Simulation summary

LAK on r²SCAN geometries gives an O atom (bonded to 3 In and 1 Zn; 3.79 Å from the defect) at an O vacancy (charge 0; the missing O was bonded to 1 In and 3 Zn; nearest metals Zn at 1.4 Å, Zn at 1.8 Å, Zn at 1.9 Å, In at 2.3 Å and Zn at 3.0 Å) in indium zinc oxide (amorphous, 1 In per 1 Zn) (remark: such values missed their lab check; a learned potential made the glass) a ¹⁷O quadrupole coupling constant (C_Q) of 1.63 MHz.
r²SCAN ΔSCF on r²SCAN+rVV10 geometries predicts that a C atom (in CH3AlCl; bonded to 3 H and Al) of reacted AlMe2Cl (split into CH3AlCl2 (with Cl from the slab, with no bond to the surface) and CH3 (on Si)) on Cl/Si(100)-(2×1) (1 ML, one Cl per dimer atom) (at a coverage of 0.85/nm²) (remark: not checked against measurements; other products may be lower) has a C 1s binding energy shift relative to C bonded to 3 H and Al in gas-phase AlMe2Cl of -0.86 eV, an initial-state part of the C 1s shift (relative to C bonded to 3 H and Al in gaseous AlMe2Cl) of 0.38 eV and a final-state (screening) part of the C 1s shift (relative to C bonded to 3 H and Al in gaseous AlMe2Cl) of -1.24 eV.
DFT (r2SCAN) predicts that oxygen vacancy near the a-HfO2/a-InGaZnO4 interface (5.6 Å into the amorphous HfO2 from interface 2, total charge +1, reaction: H in the O vacancy → the vacancy + H on a nearby anion) (remark: one path at one site in one model; may include a change elsewhere in the stack; not checked against measurements) has a forward activation energy of 2.34 eV.
HSE06 on r²SCAN geometries gives a Zn atom (bonded to 5 O; 3.98 Å from the defect) at an O vacancy holding one H (charge -1; as H on metal; the missing O was bonded to 3 In and 1 Ga; nearest metals Ga at 1.6 Å, In at 1.7 Å, In at 2.3 Å, In at 2.5 Å and Ga at 3.7 Å) in amorphous In-Ga-Zn oxide (In:Ga:Zn = 3:2:1) (remark: such values missed their lab check; a learned potential made the glass; it may ionize in a larger cell; metals trap two of the electrons, and in HSE06 such forms are almost never as stable as charge +1) a ⁶⁷Zn quadrupolar coupling constant C_Q of -25.0 MHz.
RPBE//rev-vdW-DF2 predicts that the reaction CHNH* → CNH* + H* on Si-terminated MnP-type RhSi(011) (axes b < a < c) (remark: not checked against measurements) has a reaction energy E_rxn, non-interacting separate adsorbates of 0.61 eV.
DFT (r2SCAN) gives an O atom (bonded to 2 In and 1 Zn; 3.12 Å from the defect) at interstitial H (charge -1; as a hydroxyl; nearest metals In at 2.5 Å, In at 2.7 Å, Ga at 2.8 Å, In at 2.8 Å and In at 2.9 Å) in non-crystalline In–Ga–Zn oxide with [In]:[Ga]:[Zn] = 2:2:1 (remark: not checked against measurements; a learned potential made the glass; metals trap two of the electrons, and in HSE06 such forms are almost never as stable as charge +1; without the cell's charged background, about 0.2 eV higher per unit of positive charge; with the core hole its sign may differ) an initial-state O 1s core-level binding energy shift relative to the O average in the defect-free film of 0.01 eV and an initial-state O 1s core-level binding energy shift relative to the same atom in the defect-free structure of -0.06 eV.
DFT (r2SCAN) predicts that polar orthorhombic (Pca21) ZrO2 with La on 6.25% of the cation sites and compensating vacancies on 1.56% of the O sites (stress-free, one quasi-random Zr30La2O63 cell, single domain, axis 1 the long one and 3 along the polarization as counted from fluorite) (remark: not checked against measurements) has a stiffness coefficient C11 of 318 GPa, a stiffness coefficient C22 of 351 GPa, a stiffness coefficient C33 of 355 GPa, a stiffness coefficient C23 of 120 GPa, a stiffness coefficient C13 of 98 GPa and a stiffness coefficient C12 of 123 GPa.
hybrid DFT (HSE06) predicts that the Cu_{Ti} defect in antiferrodistortive SrTiO3 (charge -1, spin 1, about C1 symmetry, nucleus: O with 2 Ti at 1.95 to 2.00 Å and 2 Sr at 2.68 to 2.69 Å, 5.84 Å from the atom with the most spin, mean of 2 alike) (remark: some of the distortion may be the host's own) has an isotropic hyperfine parameter a for ¹⁷O of -2.30 MHz, a ¹⁷O dipolar hyperfine coupling T (A∥ = a_iso + 2T) of -0.88 MHz, a ¹⁷O NQCC of -1.37 MHz, an asymmetry of the EFG tensor of 0.03, a Voronoi spin population of the atom of 0.010 electrons and a l = 0 projected spin population in the atom's PAW sphere of 0.001 electrons.
DFT (PBEsol) gives yttrium-doped wurtzite Al0.83Sc0.17N (16.7% of cation sites) (zero pressure, one Al32Sc8Y8N48 SQS) a clamped static relative permittivity perpendicular to the c axis of 10.57 and a static dielectric constant along c at fixed strain of 13.90.
rev-vdW-DF2 predicts that HMe-amd adsorbed on Si-terminated NiSi2(111) (HMe-amd: N,N'-dimethylacetamidine) has a d(N_ads–Si_surf), shortest of 1.90 Å, a longest C-N bond length in the adsorbate of 1.47 Å and a d_C–C of the adsorbed species of 1.50 Å.
LC-ωPBE-D3(BJ)/SMD//B3LYP-D4 gives Si–N bond cleavage in Si(OH)3-NHSi(CH3)3 (a cluster model of SiCN) by F⁻ in aqueous solution (3 added explicit waters, c(etchant) = 1 mol/L, along the associative path) (remark: this method missed its lab check) a Gibbs free energy of the fourth transition state (Si-N bond cleavage) relative to the separated reactants at 25 °C of 49.3 kJ mol⁻¹ and a free energy of the product complex with respect to the isolated reactants at 25 °C of 8.9 kJ mol⁻¹.
r²SCAN+rVV10 with HSE06 band edges predicts that the Sn_{W} defect in 2H-WSe2 has a zero-phonon line (ZPL) for electron capture at q = 0 of 0.93 eV, a relaxation energy for electron capture in charge state 0 of 0.06 eV and an emission FWHM at room temperature for electron capture in charge state 0 of 0.13 eV.
HSE06 on r²SCAN geometries predicts that a Ga atom (bonded to 4 O; to 5 O without the defect; 2.50 Å from the defect) at an O vacancy (charge +2; the missing O was bonded to 2 In and 2 Ga; nearest metals In at 2.2 Å, In at 2.5 Å, Ga at 2.5 Å, Ga at 2.6 Å and In at 3.0 Å) in non-crystalline In–Ga–Zn oxide with [In]:[Ga]:[Zn] = 2:1:1 (remark: such values missed their lab check; a learned potential made the glass; includes a lasting rearrangement of the glass; the sign means little, as η is near 1) has a gallium-71 quadrupolar coupling C_Q of -18.5 MHz.
PBE0-D3(BJ)//ωB97X-D3(BJ) predicts that gaseous WO(NH2) (name: amidooxotungsten) (remark: the doublet is spin-contaminated, so the true gap may differ much) has an electronic energy of the doublet relative to the quartet of 0.37 eV.
RPBE//rev-vdW-DF2 predicts that Ta(HF)(NH)F3* dissociation into Ta(NH)F3* + HF* on the nitrogen-terminated (10-11) surface of ε-TaN (remark: a reactant or product has no intact minimum) has a transition-state energy relative to the adsorbed reactant of 0.82 eV.
ωB97M-V//ωB97X-D3(BJ) gives the gas-phase dissociation TiCp(NMe2)3⁻ → Ti(NMe2)3⁻ + Cp (remark: not checked against measurements; a ground state's spin is unsure) a dissociation energy D_0 of 4.01 eV.
r²SCAN+rVV10 gives Al-doped ferroelectric orthorhombic HfO2 (Pca2_1) with 12.5% of the cations substituted, the dopants clustered on neighboring sites and charge-compensating vacancies on 3.12% of the O sites (variable-cell relaxation to zero stress, Hf28Al4O62 supercell) a cell volume per cation of 32.65 Å3 and a mean polar displacement of the anions from their fluorite sites of 0.234 Å.
HSE06 ΔSCF on r²SCAN geometries gives a Ga atom (neighbours O at 1.83, 1.83, 1.85 and 1.91 Å; nearest metal In at 3.00 Å; 2.47 Å from the defect) at interstitial H (charge +1; as a hydroxyl; nearest metals Ga at 2.3 Å, Zn at 2.5 Å, Ga at 2.5 Å, Ga at 2.5 Å and Zn at 2.8 Å) in amorphous In-Ga-Zn oxide (In:Ga:Zn = 1:4:1) (remark: not checked against measurements; a learned potential made the glass; without the cell's charged background, about 0.2 eV higher per unit of positive charge) a ΔEB(Ga 2p) with respect to the pristine-film Ga average of 0.05 eV.
DFT (r2SCAN) predicts that one Ru interstitial in carbon-doped oxide (SiCOH) with one in four bridges being CH2 (for q = +2, averaged over cells with only the lowest-energy site of each counted) (remark: this method missed its lab check; the glass is a bond-switching model) has a d_min(Ru–X), X = any neighbouring atom of 2.24 Å.
rev-vdW-DF2 predicts that the reaction Al(MeCp)I* → Al(MeCp)* + I* on Al/Sc-terminated Al3Sc(111) (remark: this method missed its lab check; an adsorbate has partly split) has a transition-state energy relative to the adsorbed reactant of 0.05 eV.
HSE06 on r²SCAN+rVV10 geometries gives antipolar orthorhombic (Pbca) Hf0.5Zr0.5O2 with Mg on 3.12% of the cation sites and compensating vacancies on 1.56% of the O sites (clamped to the polar phase's (111) plane at +2% biaxial strain, in its own lowest orientation, one quasi-random Zr16Hf15MgO63 cell) (remark: not checked against measurements) a HOMO offset relative to the polar Pca2_1 film, with levels aligned at the anions of -0.07 eV and a conduction-band-minimum shift from the polar Pca21 film's value, anion-aligned of 0.04 eV.
PBEsol + Landauer transport gives the hcp Ru(0001) / Sc-terminated C15 Al2Sc(111) junction (listed from the bottom up, matched at 4:1 surface cells, strained by up to 0.6%, close-packed rows parallel) (remark: the same calculation in r2SCAN missed its lab check on sharp joins of pure metals; an idealized interface) a RA product of 2.47 fΩ m², a R̄ (incident from bottom Ru) of 83.8 %, an averaged electron reflection probability from the overlying Al2Sc side of 50.4 % and a Landauer conductance per unit cross-sectional area of 0.2721 ×10¹⁵ S/m².
transition-state theory on rev-vdW-DF2//r²SCAN+rVV10 predicts that the reaction MoO2Cl2 → MoOCl2* + O* at a full inhibitor layer of butanoic acid (bound by nPrCOOH → C4H7O* + O* + ½ H2; 3.9 per nm²) on clean Mo(110) surface (surface cell area 1.54 nm², p = 10 Pa) (remark: not checked against measurements; a lower path may exist; from a constrained structure, not a true saddle; the inhibitors move aside, over an unknown barrier; the rate leaves out the wait in a deeper state, so may be far too fast; the top may be a constrained point on the way into the layer; with estimated vibrations) has a log10 of the site-normalised net rate (s⁻¹) at 250 °C, parallel reactions not considered of -0.3, a log10 of the site-normalised net rate (s⁻¹) at 400 °C, parallel reactions not considered of -0.8 and a log10 of the site-normalised net rate (s⁻¹) at 550 °C, parallel reactions not considered of -3.1.
DFT (r2SCAN) gives In [I4/mmm] (body-centred tetragonal structure, in tension along [100], other stresses relaxed) (remark: in r2SCAN the structure is unstable, or nearly so, even before it's strained; past the peak, where the crystal may have given way) a strain energy at 2.8% tensile strain of 1.0 meV per atom.